Computed values

Co3NiGe8 in C2, No. 5, neutral cobalt on the germanium site (site 1 of 4), supercell of 36 atoms / HSE12s / D(E) averaged from about 0.4 eV below to about 0.4 eV above E_F 0.251 states/eV per atom / spin polarisation in the vicinity of the Fermi level 8.53 % / net spin magnetisation per cell 11.83 Bohr magnetons / max. atomic spin moment m_s 2.164 Bohr magnetons
Ta5W2VC8 in Cm, neutral W vacancy (site 1 of 2), 48-atom cell / DFT (PBEsol) (remark: doubtful: the average over energy may be far from the value at the Fermi level itself, and can even change the other way) / D(E) averaged from about 0.4 eV below to about 0.4 eV above E_F 0.345 states/eV per atom
Ir7NiGe4 in C2/m, No. 12 / DFT-LDA / D(E) averaged from about 0.4 eV below to about 0.4 eV above E_F 0.620 states/eV per atom
ordered PtS0.5SeTe0.5 in Cm, No. 8, sulfur-site iodine (site 1 of 2), substituted fraction x = 1/6 / HSE06+D3(BJ) / D(E) averaged from about 0.4 eV below to about 0.4 eV above E_F 0.194 states/eV per atom
Hf2Ir2CoNiAl2 in P-4m2, No. 115, aluminum-site gallium, x_Ga = 25% / optB88-vdW / D(E) averaged from about 0.4 eV below to about 0.4 eV above E_F 0.530 states/eV per atom / spin polarisation in the vicinity of the Fermi level 9.28 % / net spin magnetisation per cell 2.141 Bohr magnetons / max. atomic spin moment m_s 0.998 Bohr magnetons
Cr23C6 in Fm-3m, No. 225, chromium-site germanium (12-fold site), substituted fraction x = 1/23 / HSE06 hybrid DFT / D(E) averaged from about 0.4 eV below to about 0.4 eV above E_F 0.463 states/eV per atom
TaRuPtPd in Pmmm, No. 47, neutral palladium on the platinum site, supercell of 32 atoms / BEEF-vdW / D(E) averaged from about 0.4 eV below to about 0.4 eV above E_F 0.607 states/eV per atom
TiCo2Al3 in P4/mmm, No. 123, neutral cobalt vacancy, supercell of 24 atoms / HSE06 hybrid DFT / D(E) averaged from about 0.4 eV below to about 0.4 eV above E_F 0.349 states/eV per atom
Sr2Ti2O5 in P4/mmm, No. 123, neutral strontium vacancy (8-fold site), supercell of 36 atoms / BEEF-vdW / D(E) averaged from about 0.4 eV below to about 0.4 eV above E_F 0.378 states/eV per atom
Fe3Co4NiB4 in Cmm2, Ag substituting for Fe (next to 4 B, 8 Co, 1 Fe and 2 Ni), 1 in 9 / v2-sregTM / D(E) averaged from about 0.4 eV below to about 0.4 eV above E_F 0.706 states/eV per atom / spin polarisation in the vicinity of the Fermi level -43.64 % / net spin magnetisation per cell 32.11 Bohr magnetons / max. atomic spin moment m_s 2.395 Bohr magnetons
rock-salt CrN, chromium-site arsenic, substituted fraction x = 1/16 / r2SCAN meta-GGA (remark: not the ground state) / D(E) averaged from about 0.4 eV below to about 0.4 eV above E_F 0.176 states/eV per atom / spin polarisation in the vicinity of the Fermi level 37.42 % / net spin magnetisation per cell 43.42 Bohr magnetons / max. atomic spin moment m_s 2.610 Bohr magnetons
TiTa2Mo in Immm, No. 71, tantalum-site tungsten, substituted fraction x = 1/18 / SOGGA11 / D(E) averaged from about 0.4 eV below to about 0.4 eV above E_F 1.141 states/eV per atom
cubic ZrC, zirconium-site cadmium, x_Cd = 25% / LAK / D(E) averaged from about 0.4 eV below to about 0.4 eV above E_F 0.309 states/eV per atom
La4SnAsS2 in P2/m, No. 10 / N12 / D(E) averaged from about 0.4 eV below to about 0.4 eV above E_F 0.516 states/eV per atom
Fe2RhPd9 in P4/mmm, No. 123 / DFT (PBEsol) / D(E) averaged from about 0.4 eV below to about 0.4 eV above E_F 1.224 states/eV per atom / spin polarisation in the vicinity of the Fermi level -16.72 % / max. atomic spin moment m_s 3.320 Bohr magnetons
RuPt4 in I4/m, No. 87, neutral platinum vacancy, supercell of 30 atoms / r2SCAN meta-GGA / D(E) averaged from about 0.4 eV below to about 0.4 eV above E_F 1.244 states/eV per atom
Fe5Al3B2 in P4/mbm, O substituting for B, 12.5% O / DFT (PBEsol) / D(E) averaged from about 0.4 eV below to about 0.4 eV above E_F 0.910 states/eV per atom / spin polarisation in the vicinity of the Fermi level -48.03 % / net spin magnetisation per cell 12.27 Bohr magnetons / max. atomic spin moment m_s 0.944 Bohr magnetons
CoGaSn in F-43m, No. 216, gallium-site silicon, substituted fraction x = 1/8 / HSE06 hybrid DFT / D(E) averaged from about 0.4 eV below to about 0.4 eV above E_F 0.469 states/eV per atom
Ga3N2P in P3m1, No. 156 / DFT (PBEsol) / D(E) averaged from about 0.4 eV below to about 0.4 eV above E_F 0.070 states/eV per atom
IrRhZnGa in F-43m, Pd substituting for Ir, 12.5% Pd / r2SCAN meta-GGA / D(E) averaged from about 0.4 eV below to about 0.4 eV above E_F 0.254 states/eV per atom
Mo2V2S7Se in P1, Sb substituting for S (site 1 of 7), 1 in 14 / r2SCAN+D3(BJ) / D(E) averaged from about 0.4 eV below to about 0.4 eV above E_F 0.501 states/eV per atom
Nb5Al in C2/m, No. 12, aluminum-site tin, substituted fraction x = 1/4 / optB88-vdW / D(E) averaged from about 0.4 eV below to about 0.4 eV above E_F 0.916 states/eV per atom
LaRh2B2N in I4/mmm, No. 139, neutral rhodium vacancy, supercell of 30 atoms / r2SCAN+SOC / D(E) averaged from about 0.4 eV below to about 0.4 eV above E_F 0.238 states/eV per atom
Sn3Ge8C3 in Cm, No. 8, neutral carbon vacancy (site 1 of 3), supercell of 42 atoms / r2SCAN meta-GGA / D(E) averaged from about 0.4 eV below to about 0.4 eV above E_F 0.160 states/eV per atom
TiCuAl in Amm2, neutral Cu-on-Ti antisite (next to 5 Al, 7 Cu and 4 Ti), 36-atom cell / GAM / D(E) averaged from about 0.4 eV below to about 0.4 eV above E_F 0.893 states/eV per atom / spin polarisation in the vicinity of the Fermi level -1.25 % / net spin magnetisation per cell 5.532 Bohr magnetons / max. atomic spin moment m_s 0.639 Bohr magnetons
NbMo3Se4Te4 in P3m1, I substituting for Te (site 2 of 4), 25% I / r2SCAN meta-GGA (remark: doubtful: the average over energy may be far from the value at the Fermi level itself, and can even change the other way) / D(E) averaged from about 0.4 eV below to about 0.4 eV above E_F 0.195 states/eV per atom
Ni3TeO6-type Mn2FeWO6, neutral manganese on the tungsten site, supercell of 40 atoms / r2SCAN meta-GGA / D(E) averaged from about 0.4 eV below to about 0.4 eV above E_F 0.219 states/eV per atom / spin polarisation in the vicinity of the Fermi level -74.20 % / net spin magnetisation per cell 21 Bohr magnetons / max. atomic spin moment m_s 4.267 Bohr magnetons
CaBe2Ge2-type ThCo2P2, phosphorus-site antimony (4-fold site), substituted fraction x = 1/12 / r2SCAN+rVV10 / D(E) averaged from about 0.4 eV below to about 0.4 eV above E_F 0.354 states/eV per atom / spin polarisation in the vicinity of the Fermi level 5.35 % / net spin magnetisation per cell 4.184 Bohr magnetons / max. atomic spin moment m_s 0.976 Bohr magnetons
Mg4IrNiIn2 in P-6m2, No. 187 / HSE06 hybrid DFT / D(E) averaged from about 0.4 eV below to about 0.4 eV above E_F 0.399 states/eV per atom
hR24-WB3 in R-3m, V substituting for W, 25% V / HSE06 hybrid DFT / D(E) averaged from about 0.4 eV below to about 0.4 eV above E_F 0.084 states/eV per atom
WAs2 in C2/m, No. 12 / LAK / D(E) averaged from about 0.4 eV below to about 0.4 eV above E_F 0.357 states/eV per atom
Cu11Sb3 in Pm, No. 6 / r2SCAN meta-GGA / D(E) averaged from about 0.4 eV below to about 0.4 eV above E_F 0.227 states/eV per atom